Simulation summary

formula  symmetry  method  remark  ⟨dNN⟩ (Co site, 12-fold coordination) [angstrom]
Co2Pt2PdMn2Ni  C2/m  r2SCAN meta-GGA  -  2.679
intermetallic Pd3Co2In2  C2/m  DFT (PBEsol)  -  2.720
intermetallic CoCu11  C2/m  r2SCAN meta-GGA  -  2.533
Mn4CoGa  C2/m  DFT (PBEsol)  doubtful  2.487
intermetallic Pd6CoNi2Sn3  C2/m  r2SCAN meta-GGA  -  2.784
FePt3Co8  P2/m  DFT (PBEsol)  -  2.553
CoPtNi4  C2/m  DFT (PBEsol)  -  2.497
Co6Cu3AlIn2  C2/m  DFT (PBEsol)  -  2.598